Simulation summary

With DFT-HSE06, we obtain for tetragonal Hg₂SnPbAs₄ (I-42m) an elastic constant C33 of 72.79 GPa, an elastic constant C44 of 33.21 GPa, a ν (Hill average) of 0.304, a longitudinal sound velocity vl (polycrystalline) of 3.407 km/s, an isotropic aggregate VS of 1.808 km/s and a θD^el of 195.3 K.
Calculations on monoclinic Mo₄S₇Se (Cm) with r2SCAN+D3(BJ) (remark: without LO-TO splitting) yield a maximum zone-center phonon frequency (no LO-TO splitting) of 471 cm^-1.
With DFT-HSE06, we obtain for rhombohedral In₃Ga₂As₄P (R3m) a calculated electronic band gap of 0.53 eV.
Calculations on rhombohedral Zn₃Al₂S₅Se (R3) ((0001) in-plane biaxial strain of -1%) with DFT-r2SCAN yield a lowest Γ-point phonon frequency excluding acoustic modes (imaginary reported as negative) of 78.78 cm^-1, a ⟨ε∞⟩ of 5.107, an orientationally averaged refractive index in the long-wavelength limit of 2.260 and a birefringence Δn (ne − no) of 0.024.
With WC, we obtain for orthorhombic MgCd₃O₄ (Pmmm) a mean density of states in a window of roughly ±0.2 eV centred on EF of 0.087 states/eV per atom.
With DFT-PBEsol, we obtain for rhombohedral Ga₃BP₄ (R3m) an isotropic aggregate VS of 3.881 km/s and a θD^el of 489.6 K.
Calculations on hexagonal MoAs (P-6m2) with PBEsol+DMFT yield a maximum long-time d-shell magnetic moment in the paramagnetic phase of 0.043 μ_B, a maximum equal-time d-shell moment of 1.747 μ_B and a quasiparticle mass enhancement factor m*/mb of 1.117.
Calculations on CuSbTe (Pnma) with DFT-r2SCAN yield a cell volume per atom of 28.5 Å^3/atom.
Calculations on monoclinic MgBiS₂Br (C2/m) with DFT-PBEsol yield a ⟨ε∞⟩ of 7.482 and an orientationally averaged refractive index in the long-wavelength limit of 2.735.
With DFT-HSE06, we obtain for trigonal Ti₂PtAl₃ (P3m1) (remark: without LO-TO splitting) a maximum zone-center phonon frequency (no LO-TO splitting) of 368 cm^-1.
With PET-OMAD-S (machine-learned potential), we obtain for GaAl3Sb3As (Pm) (remark: without LO-TO splitting) a maximum zone-center phonon frequency (no LO-TO splitting) of 344 cm^-1.
With SevenNet-0 (machine-learned potential), we obtain for tetragonal TiPdIrAu (I-4m2) a bulk modulus K of 201 GPa.
With DFT-PBEsol, we obtain for TiTaCu (P4/nmm) (at 6 GPa) a lowest Γ-point phonon frequency excluding acoustic modes (imaginary reported as negative) of 103.5 cm^-1.
Calculations on Hg4ZnS2Se3 (Imm2) with DFT-PBEsol yield a lowest Γ-point phonon frequency excluding acoustic modes (imaginary reported as negative) of 18.48 cm^-1.
With DFT-r2SCAN, we obtain for tetragonal SrIrFeB₂ (I-4m2) (remark: without LO-TO splitting) a maximum zone-center phonon frequency (no LO-TO splitting) of 666 cm^-1.
With DFT (LDA), we obtain for rhombohedral LaPdZn₂ (R3m) a mean density of states in a window of roughly ±0.2 eV centred on EF of 0.665 states/eV per atom and a mean Fermi velocity ⟨vF⟩ of 4.148 10⁵ m/s.